First-principles data

Crystal & Space group & System & Method & Remark & Result & expt. \\
\hline
cubic Ba₂ZrSnO₆ & Fm3̄m & - & DFT-PBE & - & volume per atom 15 A^3/atom & - \\
orthorhombic BiPb₂NbO₆ & Pmm2 & - & DFT-PBE & - & theoretical smallest direct gap 1.726 eV & - \\
tetragonal CoNi₃Al₄ & P4/mmm & at 6 GPa & DFT (LDA) & - & DOS near EF (about ±0.2 eV) 0.454 states/eV per atom & - \\
TaWS₂Se₂ & - & nanosheet, +0.5% biaxial strain in its plane & SevenNet-0 (machine-learned potential) & - & total energy per atom referenced to zero strain 0.623 meV/atom; average in-plane stress σ2D (+ tensile, − compressive) 0.610 N/m & - \\
monoclinic Li₂TaNbO₆ & C2 & -0.75% biaxial strain in the (001) plane & SevenNet-0 (machine-learned potential) & - & total energy per atom referenced to zero strain 0.925 meV/atom; mean in-plane stress (negative in compression) -1.594 GPa & - \\
TiO2 & P6222 & - & DFT-PBEsol & - & static dielectric constant κ 8 & TiO2 (rutile, P42/mnm): static permittivity 173 (single crystal, along the principal crystal axis) \\
In3GaPSb3 & Amm2 & - & rSCAN & doubtful: it includes the strain energy of another functional's geometry & formation energy from the elements -0.2 eV per atom & - \\
AuGaSeTe & R3m & +1% biaxial strain in the (0001) plane & SevenNet-0 (machine-learned potential) & - & total energy per atom referenced to zero strain 1.496 meV/atom; mean in-plane stress (negative in compression) 0.825 GPa & - \\